Rb2ScPuTe4 (P2/m) | r2SCAN+rVV10 | shortest Sc–Te bond length 2.98 Å | shortest Pu–Te bond length 3.13 Å | shortest Rb–Te bond length 3.55 Å
Ba<sub>2</sub>Au<sub>4</sub>Zn<sub>3</sub>Al (P-4m2, no. 115) | r2SCAN meta-GGA | single-crystal elastic constant C11 102 GPa | single-crystal elastic constant C12 33.0 GPa | single-crystal elastic constant C13 60.4 GPa | single-crystal elastic constant C33 85.7 GPa | single-crystal elastic constant C44 24.1 GPa | single-crystal elastic constant C66 3.2 GPa
KMg<sub>2</sub>FeAlSi<sub>3</sub>O<sub>12</sub> (P1, no. 1) | r2SCAN+U | total magnetic moment per atom 0.00 μB per atom
Cu<sub>2</sub>Fe<sub>5</sub>(PO<sub>4</sub>)<sub>6</sub> (P-1, no. 2) | HSE06 hybrid DFT | calculated E<sub>g</sub> (direct) 1.61 eV
Sr<sub>2</sub>Ir<sub>3</sub>AgSb<sub>4</sub> (P-4m2, no. 115) | r2SCAN meta-GGA | mean Sr Bader volume 18.9 Å3 | mean Ir Bader volume 25.9 Å3 | mean Ag Bader volume 20.5 Å3 | mean Sb Bader volume 23.4 Å3
MgIn<sub>2</sub>VF<sub>6</sub> (Fm-3m, no. 225) | HSE06 hybrid DFT | calculated band gap 2.61 eV
Ba<sub>2</sub>ZnN<sub>2</sub> (I4/mmm, no. 139) | r2SCAN meta-GGA | electron effective mass in the ab plane 1.2 m0 | electron m* (∥ c) 0.38 m0
HfPdAl (Pnma, no. 62) | r2SCAN meta-GGA | free-carrier plasma energy without interband screening 3.60 eV | lowest of the three principal unscreened plasma energies 2.83 eV | energy of the lowest-lying plasmon 16.00 eV | −ε<sub>1</sub>/ε<sub>2</sub> at 633 nm 0.22 | solar absorptance at zero transmittance 41 % | light transmittance τ<sub>v</sub> of a 10 nm layer 29 %
Tl3La2BiS6 (C2/m) | r2SCAN shifted to the HSE06 gap + SOC | calculated onset energy in excess of the band gap E<sub>g</sub> 0.64 eV | absorption threshold for vertical transitions at α = 10 μm⁻¹ 2.29 eV | linear absorption coefficient (direct transitions, 589 nm) 1.2 per μm | ideal solar conversion efficiency of a 0.5 micron thick PV cell without phonon-assisted absorption 13.4 %
CuAl<sub>2</sub>(P<sub>2</sub>O<sub>7</sub>)<sub>2</sub> (P2<sub>1</sub>/c, no. 14) | r2SCAN meta-GGA | hole effective mass along b 5.6 m0 | effective mass of holes in the a direction 7.3 m0
ordered Hf<sub>0.5</sub>Zr<sub>0.5</sub>B<sub>2</sub> (P6/mmm, no. 191) | r2SCAN meta-GGA | DOS at E<sub>F</sub> 0.090 per eV per atom
Sc<sub>4</sub>GaC<sub>2</sub>Bi (P-6m2, no. 187) | r2SCAN meta-GGA | principal EFG component V<sub>zz</sub> at the Ga site -19.8 ×10²¹ V/m² | Ga quadrupolar asymmetry parameter η<sub>Q</sub> 0.00 | Ga NQCC (absolute value) 81.9 MHz | highest nuclear quadrupole resonance frequency of gallium 41.0 MHz | principal EFG component V<sub>zz</sub> at the C site 0.51 ×10²¹ V/m² | C quadrupolar asymmetry parameter η<sub>Q</sub> 0.00
PtAl<sub>4</sub>B (I4<sub>1</sub>/amd, no. 141) | r2SCAN meta-GGA | plasma frequency ω<sub>p</sub> 4.73 eV | square root of the mean-square Fermi velocity 6.36 ×10⁵ m/s | ρ<sub>0</sub> × λ 15.5 ×10⁻¹⁶ Ω m² | plasma frequency along the direction where it is lowest 4.46 eV | ħω_p (max) 5.24 eV | best-axis ρλ 13.9 ×10⁻¹⁶ Ω m²
NaCu<sub>4</sub>(AsO<sub>4</sub>)<sub>3</sub> (C2/c, no. 15) | r2SCAN meta-GGA | pressure derivative of the band gap -63.5 meV/GPa | calculated volumetric deformation potential of the energy gap 4.41 eV | calculated logarithmic volume derivative of the minimum direct bandgap 4.39 eV | logarithmic derivative of the magnetic moment with respect to volume 0.02 | bulk modulus −V(∂P/∂V) 69.4 GPa
zinc phosphorus trisulfide (C2/m, no. 12) | r2SCAN+rVV10 | single-crystal elastic constant C44 7.6 GPa | single-crystal elastic constant C55 7.9 GPa | single-crystal elastic constant C66 43.1 GPa | single-crystal elastic constant C15 2.8 GPa | single-crystal elastic constant C25 -3.0 GPa | single-crystal elastic constant C35 -0.2 GPa
Ca2Zn4GaAl3 (P-4m2) | r2SCAN meta-GGA | real part ε<sub>1</sub> of the complex permittivity for 633 nm light 1.2 | ε″(633 nm) 24